Computed values

Zr3RuGa3 in No. 12 | DFT (r2SCAN) | interband contribution to ε2 at 3 eV: 13 | interband contribution to ε2 at 5 eV: 8.4
CaIrPN in P4/nmm | DFT (r2SCAN) (remark: metallic, and in good metals electrons carry most of the heat) | Pugh ratio (K/G): 1.76 | longitudinal sound velocity vL: 6.04 km s⁻¹ | shear-wave speed cs: 3.43 km s⁻¹ | mean sound speed: 3.81 km s⁻¹ | θD: 459 K | minimum lattice thermal conductivity: 1.2 W m-1 K-1
RhIr in R-3m | DFT (r2SCAN) | average imaginary part of the interband relative permittivity (800–2500 nm): 62
In2CrSbO8 in No. 65 | r2SCAN+U | C11: 441 GPa | C12: 48.3 GPa | C13: 162 GPa | C22: 316 GPa | C23: 119 GPa | C33: 389 GPa
CsAgO2 in Cmcm | r2SCAN shifted to the HSE06 gap | index of refraction along a at a wavelength of 589 nm: 1.63 | index of refraction along b at a wavelength of 589 nm: 2.13 | refractive index at 589 nm for light polarized along c: 2.33
Cu3Au2Zn4 in No. 12 | DFT (r2SCAN) | interband contribution to ε2 at 0.5 eV: 86 | interband contribution to ε2 at 0.75 eV: 35 | interband contribution to ε2 at 1 eV: 13 | interband contribution to ε2 at 1.25 eV: 7.2 | interband contribution to ε2 at 1.5 eV: 4.9 | interband contribution to ε2 at 2 eV: 6.6
La3Ir2Ge3 in No. 63 | DFT (r2SCAN) | real dielectric function ε1(633 nm): 4.5 | Im(ε) at 633 nm: 15
Au4InGaSn2 in No. 74 | DFT (r2SCAN) | interband contribution to ε2 at 0.5 eV: 80 | interband contribution to ε2 at 0.75 eV: 32 | interband contribution to ε2 at 1 eV: 22 | interband contribution to ε2 at 1.25 eV: 23 | interband contribution to ε2 at 1.5 eV: 23 | interband contribution to ε2 at 2 eV: 21